DFT results

* Al(C2H5)Br* → AlBr* + C2H5* step on the Al-terminated (110) facet of γ-TiAl: RPBE//rev-vdW-DF2 (remark: this method puts whole depositions too far uphill) ΔEr (each adsorbed species calculated separately) 0.27 eV
* dissociation of adsorbed CH2N into adsorbed HCN and H on Ru(10-11): RPBE//rev-vdW-DF2 (remark: not checked against measurements) ΔEr (each adsorbed species calculated separately) -0.14 eV
* Si28B6P4O75 model of BPSG with three B and two P for every 14 Si, reaction P-O + HF → P-F + H-O of one molecule with one P-O bond, single representative site, bond length 1.56 Å, bond angle 134° at the leaving O, nearest neighbors 4 O for the attacked P and 1 P and 1 Si for the leaving O: r²SCAN+rVV10 (remark: this method missed its lab check on reaction energies; the glass is a bond-switching model) overall reaction energy from the free gas molecule and guest-free glass to the product (negative if downhill) 0.34 eV
* a-HfO2 slab with 6.7 surface OH per nm², reaction MoO2Cl2 → MoO2Cl* + Cl* at a full inhibitor layer of trimethoxy(propyl)silane (bound by Si(nPr)(OMe)3 + H* → SiC5H13O2* + CH4O; 2.5 per nm²), less one molecule per cell,, lateral cell area: 1.19 nm²: rev-vdW-DF2//r²SCAN+rVV10 (remark: not checked against measurements; one patch of a glass that a learned potential made) energy of the adsorbed products relative to the separated reactants -1.16 eV
* reaction Si2H6* → 2 SiH3* on Si-terminated C54-TiSi2(111): rev-vdW-DF2 (remark: not checked against measurements) ΔEr (each adsorbed species calculated separately) -0.34 eV
* the reaction Mo(N(CH3)2)4* → Mo(N(CH3)2)3* + N(CH3)2* on Mo(110): r²SCAN+rVV10//rev-vdW-DF2 (remark: this method puts whole depositions too far uphill) ΔEr (each adsorbed species calculated separately) -1.57 eV
* surface step Al(Me-amd)(CH3)2* → Al(CH3)2* + Me-amd* on the Al/Co-terminated CoAl(110) surface, Me-amd: N,N'-dimethylacetamidinate: r²SCAN+rVV10//rev-vdW-DF2 (remark: this method puts whole depositions too far uphill; a bond is so stretched that an adsorbate may be little more than its pieces; the slab's lower magnetic state isn't used) ΔEr (each adsorbed species calculated separately) 0.25 eV
* scission of surface-bound CH3CH into surface-bound CH3 and CH on Rh(111): optB88-vdW//rev-vdW-DF2 (remark: not checked against measurements) ΔEr (each adsorbed species calculated separately) -0.11 eV
* a-SiO2 slab with 4.1 surface OH per nm², reaction O-H* + Hf(MeCp)2Me(OMe) → O-Hf(MeCp)2(OMe)* + CH4 (Hf(MeCp)2Me(OMe) = methoxo(methyl)bis(methylcyclopentadienyl)hafnium), lateral cell area: 1.45 nm²: rev-vdW-DF2//r²SCAN+rVV10 (remark: not checked against measurements; one patch of a glass that a learned potential made; the reference surface relaxed to a lower form; the slab has a lower form) reaction energy to the fully separated products, referenced to the separated reactants -2.74 eV
* reaction Pt(CH2)(CH3)(cod)* → Pt(CH3)(cod)* + CH2* on Si-terminated PtSi(011) (axes b < a < c), cod: 1,5-cyclooctadiene: r²SCAN+rVV10//rev-vdW-DF2 (remark: this method puts whole depositions too far uphill) ΔEr (each adsorbed species calculated separately) 0.31 eV
* the reaction dmap* → CH3N(CH3)CHCH(CH3)O* + H* on Ni/Si-terminated NiSi(111), dmap: 1-dimethylamino-2-propoxide: RPBE//rev-vdW-DF2 (remark: not checked against measurements) ΔEr (each adsorbed species calculated separately) -0.10 eV
* amorphous-phase Zn2SiO4, reaction Zn-O + H2O → Zn-OH + H-O of one molecule with one Zn-O bond, at one representative 1.96 Å Zn–O bond, attacked Zn coordinated by 4 O, leaving O by 1 Si and 2 Zn at 113° and 121° to that bond: r²SCAN+rVV10 (remark: this method missed its lab check on reaction energies; a learned potential made the glass; other bonds change too; the search is unsure in glasses with a metal) overall reaction energy from the free gas molecule and guest-free glass to the product (negative if downhill) -0.04 eV
* reaction Al(EtCp)Cl2* → AlCl2* + (EtCp)* on Al-terminated RuAl(100): r²SCAN+rVV10//rev-vdW-DF2 (remark: this method puts whole depositions too far uphill) ΔEr (each adsorbed species calculated separately) 0.41 eV
* bare tungsten(110), reaction Mo(MeCp)(CO)2(NO) → O* + C8H7MoNO2* (Mo(MeCp)(CO)2(NO) = dicarbonyl(methylcyclopentadienyl)(nitrosyl)molybdenum) at a full inhibitor layer of bis(dimethylamino)dimethylsilane (bound by SiMe2(NMe2)2 → SiC4H12N* + C2H6N*; 1.3 per nm²), lateral cell area: 1.48 nm²: optB88-vdW//r²SCAN+rVV10 (remark: not checked against measurements; a spectator ligand has slipped on or left its metal; the inhibitors move aside, over an unknown barrier) energy of the adsorbed products relative to the separated reactants -3.53 eV
* bare p(2×2)-reconstructed Si(100) surface (buckled dimers), etch step ClF3(g) → ClF (near the surface, with no covalent bond to it) + 2 F (each on 1 Si) (ClF3 breaking its Cl-F bond), periodic slab with a lateral area of 1.18 nm²: rev-vdW-DF2//r²SCAN+rVV10 (remark: not checked against measurements) energy of reaction (infinitely separated reactants to product) -7.57 eV
* dissociation of adsorbed CH3CO into adsorbed CH2CO and H on Ir(111): rev-vdW-DF2 (remark: not checked against measurements) ΔEr (each adsorbed species calculated separately) 0.23 eV
* bare copper(111), reaction SiMe2(nBu)(NMe2) → SiMe2(nBu)* + NMe2* (SiMe2(nBu)(NMe2) = butyl(dimethylamino)dimethylsilane), lateral cell area: 1.48 nm²: r²SCAN+rVV10 (remark: not checked against measurements) energy of the adsorbed products relative to the separated reactants -0.80 eV
* decomposition of adsorbed AlH(CH3)2 to adsorbed AlH(CH3) and adsorbed CH3 on Al-terminated θ-CuAl2(001): rev-vdW-DF2 (remark: this method puts whole depositions too far uphill) ΔEr (each adsorbed species calculated separately) -0.07 eV
* amorphous-phase Hf2Si2O5N2, reaction Si-O + H2O → Si-OH + H-O of one molecule with one Si-O bond, attack at Si bearing 3 O and 1 N, leaving O 2-fold coordinated by Si with a 132° bond angle, one 1.62 Å bond chosen for low TS and product energies: r²SCAN+rVV10 (remark: this method missed its lab check on reaction energies; a learned potential made the glass; other bonds change too; the search is unsure in glasses with a metal; includes a lasting rearrangement of the glass) overall reaction energy from the free gas molecule and guest-free glass to the product (negative if downhill) -1.12 eV
* amorphous-phase Si4O5N2, reaction Si-N + HF → Si-F + H-N of one molecule with one Si-N bond, minimum from a search over such bonds: rev-vdW-DF2 on r²SCAN+rVV10 geometries (remark: the same calculation in r2SCAN+rVV10 missed its lab check on reaction energies; a learned potential made the glass) overall reaction energy from the free gas molecule and guest-free glass to the product (negative if downhill) -2.33 eV
* the reaction Ti(NH)Cl* → TiNCl* + H* on N/Ti-terminated TiN(100): r²SCAN+rVV10//rev-vdW-DF2 (remark: this method puts whole depositions too far uphill) ΔEr (each adsorbed species calculated separately) 0.77 eV
* NH_ads + O_ads -> OH_ads + N_ads on RhAl(110) (mixed Al/Rh-terminated): RPBE//rev-vdW-DF2 (remark: not checked against measurements) ΔEr (each adsorbed species calculated separately) 1.09 eV
* bond cleavage in Mo(NH3)F6* yielding Mo(NH2)F6* and H* on the Mo/N-terminated (001) facet of β-phase Mo2N: optB88-vdW//rev-vdW-DF2 (remark: this method puts whole depositions too far uphill) ΔEr (each adsorbed species calculated separately) 0.28 eV
* loss of one Br atom from adsorbed SiH2Br2 to the surface, forming SiH2Br* and Br*, on Si-terminated Mo3Si(110): optB88-vdW//rev-vdW-DF2 (remark: not checked against measurements) ΔEr (each adsorbed species calculated separately) -0.17 eV